Computed values

According to DFT (PBEsol), hexagonal AuCu$_3$ (P6$_3$/mmc, no. 194) (on the lattice of PdCu3) has a D(E) averaged from about 0.2 eV below to about 0.2 eV above E$_F$ of 0.317 states/eV per atom.
At the PET-OMAD-S (machine-learned potential) level, rhombohedral Ta$_4$Cr (R$\bar{3}$m, no. 166) (remark: without LO-TO splitting) shows an ω$_{max}$(Γ) of 230 cm⁻¹.
According to DFT (PBEsol), rhombohedral BiRhF$_6$ (R$\bar{3}$, no. 148) has a min. optical phonon freq. at Γ (imag. as negative) of 117.3 cm⁻¹, an average ε$_∞$ of 3.813 and an orientationally averaged refractive index in the long-wavelength limit of 1.953.
At the r2SCAN+D3(BJ)-ATM level, Cu2InAlS4 (I-42m) (-3% uniaxial strain along [001]) shows a total energy per atom referenced to zero strain of 3.000 meV atom⁻¹ and a σ (uniaxial, tension positive) of -1.593 GPa.
At the DFT (PBEsol) level, hexagonal CaPt$_3$Al$_2$ (P6/mmm, no. 191) shows a basal-plane ρλ of 36.63 10⁻¹⁶ Ω m², a (ρλ)_c of 7.215 10⁻¹⁶ Ω m², a Hill-averaged Poisson ratio of 0.270, a polycrystalline longitudinal elastic wave velocity v$_l$ of 4.872 km/s, a transverse acoustic velocity v$_T$ in polycrystalline form of 2.737 km/s and an elastic Debye temperature θ$_D$ of 349.8 K.
At the MS2 level, tetragonal Ti$_2$As (I4/mmm, no. 139) (remark: doubtful: it includes the strain energy of another functional's geometry) shows a formation enthalpy of -0.9 eV atom⁻¹.
According to DFT (PBEsol), tetragonal TiCu$_2$Sn (P4/mmm, no. 123) (on the lattice of TiCu2Ge) has a basal-plane ρλ of 10.55 10⁻¹⁶ Ω m² and a (ρλ)_c of 12.60 10⁻¹⁶ Ω m².
According to DFT (r2SCAN), tetragonal MgHg$_4$STe$_4$ (I$\bar{4}$m2, no. 119) (at 6 GPa) (remark: without LO-TO splitting) has an ω$_{max}$(Γ) of 303 cm⁻¹.